DFT results

Cs2Rb2WSeO6 in P3 was studied in PBE (remark: doubtful: it includes the strain energy of another functional's geometry), where its energy of mixing from Cs4WSeO6 and Rb4WSeO6 in the P3 structure equals 5.978 meV/atom.